| crystal | space group | case | method | result |
|---|---|---|---|---|
| GaSc₂N₃ | I4/mmm, No. 139 | +2% (001) biaxial strain | DFT (PBEsol) | energy relative to the unstrained cell 9.344 meV/atom; mean in-plane stress, positive in tension 6.668 GPa |
| Ru₂V | Immm, No. 71 | under biaxial strain of +1.6% in the (100) plane, other dimensions fixed | MACE-MPA-0 (machine-learned potential) | energy relative to the unstrained cell 13.05 meV/atom; mean in-plane stress, positive in tension 8.912 GPa |
| MoNb₃W₄ | Cm, No. 8 | -0.75% (001) biaxial strain | PET-MAD-S 1.6 (machine-learned potential) | energy relative to the unstrained cell 1.694 meV/atom; mean in-plane stress, positive in tension -2.228 GPa |
| TaRbF₆ | Fm-3m, No. 225 | uniaxial strain ∥ [111]: +1% | DFT (PBEsol) | energy relative to the unstrained cell 0.032 meV/atom; uniaxial stress, positive in tension 0.040 GPa |
| cubic AlNaCs₂F₆ | - | +2% (001) biaxial strain | DFT (LDA) | energy relative to the unstrained cell 2.382 meV/atom; mean in-plane stress, positive in tension 1.233 GPa |
| GaAgFr₂F₆ | Fm-3m, No. 225 | +1.5% (111) biaxial strain | DFT (PBEsol) | energy relative to the unstrained cell 1.658 meV/atom; mean in-plane stress, positive in tension 1.001 GPa |
| SnInNb₆ | Pm-3, No. 200 | [001] axis strained by +2%, remaining dimensions unchanged | PET-MAD-S 1.6 (machine-learned potential) | energy relative to the unstrained cell 4.890 meV/atom; uniaxial stress, positive in tension 4.122 GPa |
| B3 BeTe | - | under biaxial strain of +1.5% in the (111) plane, other dimensions fixed | TM | energy relative to the unstrained cell 4.693 meV/atom; mean in-plane stress, positive in tension 2.217 GPa |
| SnSi3 | Pmmn | -3% uniaxial strain along [010] | WC | energy relative to the unstrained cell 8.402 meV/atom; uniaxial stress, positive in tension -3.851 GPa |
| Ge | P4₃2₁2, No. 96 | +1.5% (001) biaxial strain | SevenNet-0 (machine-learned potential) | energy relative to the unstrained cell 1.443 meV/atom; mean in-plane stress, positive in tension 0.697 GPa |
| Al3NPAs | Imm2 | -2% biaxial strain in the (001) plane | revTPSS | energy relative to the unstrained cell 6.236 meV/atom; mean in-plane stress, positive in tension -2.949 GPa |
| Pt₂RhSc | P4/mmm, No. 123 | uniaxial strain ∥ [100]: +2% | PET-OMat-S (machine-learned potential) | energy relative to the unstrained cell 3.377 meV/atom; uniaxial stress, positive in tension 3.486 GPa |
| LuYO₃ | Pnma, No. 62 | under biaxial strain of +4.5% in the (001) plane, other dimensions fixed | DFT (r2SCAN) | energy relative to the unstrained cell 58.42 meV/atom; mean in-plane stress, positive in tension 13.87 GPa |
| GaZn₂NaO₄ | I-42m, No. 121 | under biaxial strain of +2% in the (110) plane, other dimensions fixed | DFT (r2SCAN) | energy relative to the unstrained cell 7.757 meV/atom; mean in-plane stress, positive in tension 4.903 GPa |
| CdBeO₂ | I-42d, No. 122 | uniaxial strain ∥ [100]: -1% | MACE-MPA-0 (machine-learned potential) | energy relative to the unstrained cell 0.427 meV/atom; uniaxial stress, positive in tension -1.252 GPa |
| SnSi₂ | I4₁/amd, No. 141 | under biaxial strain of +1.6% in the (110) plane, other dimensions fixed | GFN1-xTB (tight binding) | energy relative to the unstrained cell 6.537 meV/atom; mean in-plane stress, positive in tension 2.519 GPa |